* TiNbGe2As2 (P4mm): BEEF-vdW N(E) within ~0.2 eV of E_F 0.295 states/eV per atom